Q: What does r2SCAN give for ZnTa4S8 (P63/mmc)?
A: The energy of formation is -1.19 eV per atom.

Task: estimate the r2SCAN result for Bi<sub>4</sub>Si<sub>3</sub>Se<sub>12</sub> (No. 220).
Answer: shear modulus 15 GPa and Young's modulus 36 GPa